Computed values

r2SCAN on r2SCAN+rVV10 geometries gives a surface Ru atom (bonded to 9 Ru, and to Cl of the adsorbate; 1.2 Å below the adsorbate-free surface's top heavy atom; one of 4 alike) beside reacted BCl3 (split into BCl2 (on O and Ru) and Cl (on Ru)) on Ru(0001) with one hcp-bound O atom per four top-layer Ru atoms (2×2 periodicity) (coverage 0.99 per nm²) (remark: other products may be lower) a Bader charge of Ru (ground state) of 0.10 e, a Bader charge of Ru (with the core hole, counting its charge) of -0.20 e and a range of the initial-state Ru 3d5/2 shifts over the like atoms (highest less lowest) of 0.15 eV.